Simulation summary

| Compound | System | Method | Remark | Result |
|---|---|---|---|---|
| hydroxylated α-Al2O3(0001), with 15.3 bridging OH per nm² | ordered monolayer of the silanetriol C8H20O3Si (O-H* + R-Si(OH)3 → O-Si(OH)2R* + H2O, R = octyl), 5.11 molecules per nm², 1 per cell | rev-vdW-DF2 | the silanes aren't cross-linked | number of gauche defects in the tails 0 per cell; average number of bonds formed with the substrate 1 per molecule; Si(molecule)–O(surface) bond length 1.66 Å |
| O vacancy near the amorphous SiO2/amorphous InGaZnO4 interface (model 2) | 0.5 Å into the amorphous InGaZnO4 from interface 2 | HSE06 hybrid DFT | one site in one model; one charge is only metastable; the defect moves or rebonds away from this site; a lower structure may be missing; this method missed its lab check | +2/+1 trap level above the valence band edge of amorphous InGaZnO4 4.51 eV |
| fluorinated rutile GeO2(110), with 5.6 terminal F and 5.6 bridging F per nm² | etch step *GeF2 + HF(g) → *GeF2-F + H (on 1 O) (HF splitting its H-F bond), at a site with one Ge that starts bonded to O at 1.84, O at 1.84, O at 1.86, O at 1.86, F at 1.92 and F at 1.92 Å, 1.07 nm² cell | HSE06-D3(BJ)//r2SCAN+rVV10 | not checked against measurements; sensitive to the slab's thickness | E_ads of the reactant (negative if bound) -0.28 eV |
| gas-phase reaction NbI3 → NbI2 + I | - | ωB97M-V//PBE0-D3(BJ) in PySCF | not checked against measurements | reaction enthalpy Δ_rH at T = 298 K 266.9 kJ mol⁻¹ |
| formation of neutral [Co(C2H4NO2)(OH)(H2O)3] and H⁺ from the [Co(C2H4NO2)(H2O)4]⁺ cation in water | ligand, in any protonation state: glycinate | ωB97M-V/SMD//B3LYP-D4 with 12 explicit outer waters | this method missed its lab check; the method's mean absolute error on like measurements is 1.6 log units | pKa value at 25 °C 9.0; ΔG°_rxn(25 °C) 51.4 kJ mol⁻¹ |
| gaseous ZrCl3(OEt) | - | PBE0-D3(BJ) | - | distance from the central Zr to the ligand Cl atom 2.344 Å; distance from the central Zr to the ligand O atom 1.861 Å; IAO net atomic charge on the central zirconium atom 1.36 e; net atomic charge of the central zirconium atom by Bader partitioning 2.45 e |
| single-layer GeSe with the SnS-type structure | at -2% strain along the armchair axis with the other axis held, relaxed from a polar start | DFT-LDA | not checked against measurements | 2D stress σ along the armchair direction (σ > 0 for tension) -0.85 N/m; normal component of the 2D stress tensor along zigzag (tension-positive convention) -0.57 N/m |
| gas-phase reaction Ru(C6H6) + Si(NH2)4 → RuH(NHSi(NH2)3)(C6H6) | second reactant: a molecular model of an amino group; surface modeled: silicon nitride | PBE0-D3(BJ)//ωB97X-D3(BJ) (ωB97X-V for some structures) | not checked against measurements; another of the model's groups binds in the highest saddle, which may lie too low | H(TS) − H(separated reactants) at 298 K on the singlet (S = 0) surface -87.8 kJ mol⁻¹ |
| gaseous C4H2 | name: butadiyne | ωB97M-V//ωB97X-D3(BJ) | the ion is at best metastable | contribution of carbon 2p atomic orbitals to the molecular orbital holding the excess electron in the relaxed anion 83 %; contribution of carbon 2s atomic orbitals to the molecular orbital holding the excess electron in the relaxed anion 7 %; contribution of hydrogen 1s atomic orbitals to the molecular orbital holding the excess electron in the relaxed anion 6 %; fraction of the excess-electron orbital not spanned by the occupied free-atom shells at the anion equilibrium geometry 4 %; r_rms of the extra electron's orbital in the relaxed anion 2.3 Å |
| MoO(NH)Cl(ads) on β-Mo2N(001) (Mo/N-term.) | - | rev-vdW-DF2 | - | r(N–H) within the adsorbate 1.03 Å; r(Mo–O) within the adsorbate 1.82 Å |
| a-HfO2 functionalized with OH at 6.7 groups/nm² | Si atom (bonded to H and 3 C) of intact adsorbed SiHMe3, coverage 0.84 per nm² | r2SCAN ΔSCF on r2SCAN+rVV10 geometries | its lab check passed, but had no case like this; one small patch, and a learned potential made the glass | Si 2p3/2 BE (vs. E_vac of the adsorbate-free surface, one-point calibration to experiment) 105.39 eV |
| an extra Mo atom in organosilicate glass (SiCOH) with CH2 as a quarter of its bridges | charge +1, mean over cells | HSE06 on r2SCAN geometries | not checked against measurements; the glass is a bond-switching model; an electronic state is unsure | ΔE‡ for 10 Å migration from the lowest-energy site 0.99 eV |
| CH2C(CH)O adsorbed on the Rh (111) facet | - | r2SCAN+rVV10//rev-vdW-DF2 | the same calculation in rev-vdW-DF2 missed its lab check; the slab's lower magnetic state isn't used | reaction energy to form it from the gases CH4, H2O and H2 3.53 eV |
| Si–Sn bond cleavage in SiH3-SnH3 (a cluster model of SiGeSn) by HF in aqueous solution | 3 further explicit waters, etchant at 1 mol/L, associative path | PBE0-D3(BJ)/SMD//B3LYP-D4 | this method missed its lab check; the change with temperature is unreliable; rough, as its top isn't a saddle | per-bond log10 TST rate (rate in s⁻¹) for 1 M etchant at T = 80 °C -1.1 |
| gas-phase reaction TiCl3(OMe) → TiHCl3 + HCHO | - | CCSD(T)//PBE0-D3(BJ) | not checked against measurements | reaction enthalpy ΔH_r at T = 298 K 275.1 kJ mol⁻¹ |
| gaseous Mn(OAc) | name: (acetato)manganese | PBE0-D3(BJ)//ωB97X-D3(BJ) | the quintet is spin-contaminated, so the true gap may differ much | quintet electronic energy relative to the septet 0.74 eV |